We ran LDA on orthorhombic SnF$_2$Br$_2$ [Cmmm, orthorhombic] (-1.2% biaxial strain parallel to (010)) and found that its average electron effective mass is 0.39 m_0.
We ran GLLB-SC on BaPbO3 [Imma] (+1% uniaxial strain along [100]) and found that its average electron effective mass is 0.40 m_0.